With rev-vdW-DF2, we obtain for N2H4 on a distorted clean cubic TaN(100) surface (coverage 0.65 × 10¹⁴ cm⁻², molecular state) (remark: the same calculation in r2SCAN+rVV10 missed its lab check; the thin slab distorts; the surface is metastable, as it has a lower form) a binding energy to the surface (negative if bound) of -1.76 eV.

With rev-vdW-DF2, we obtain for the band of the twist of NH2 bonded to Hf and Si (mixed with the wag of NH2 bonded to Hf and Si; the lower in wavenumber of 2 such; one mode per cell) at the reacting site after the step N-H* + HfCl4 → N-HfCl3* + HCl on (101) surface of α-cristobalite SiO2 with 4.9 NH2 groups per nm² (1.6 nm² per periodic cell) (remark: such values missed their lab check in r2SCAN+rVV10; one of several forms of this termination; the product may have lower forms) a harmonic vibrational frequency of 962 cm^-1.

Calculations on the reaction O-H* + MoCl5 → O-MoCl4* + HCl at a full inhibitor layer of butyl(dimethylamino)dimethylsilane (bound by SiMe2(nBu)(NMe2) + H* → SiC6H15* + C2H7N; 2.7 per nm²), less one molecule per cell, on amorphous Al2O3 with 7.2 OH per 100 Å² of surface (in-plane cell area 1.11 nm²) with optB88-vdW//r2SCAN+rVV10 (remark: not checked against measurements; an unconfirmed saddle; one patch of a glass that a learned potential made; the reference layer relaxed to a lower form; the slab has a lower form) yield a transition-state energy relative to the separated reactants of -0.15 eV, an activation barrier from the adsorbed state of 1.13 eV and a transition-state destabilization by the inhibitor (positive if raised), inhibited minus uninhibited surface at their respective best sites of 1.08 eV.

With RPBE on r2SCAN geometries, we obtain for one impact of a neutral 8 eV He atom on bare W(100) (incident along the normal, on a line that passes 0.35 Å from W 1.5 Å below the top and 1.87 Å from W 3.1 Å below the top, slab at 0 K, at the moment of the greatest force on the projectile) (remark: not checked against measurements; one trajectory, not a mean) a potential energy U, with U = 0 for the slab at rest and the projectile infinitely far away of 7.55 eV.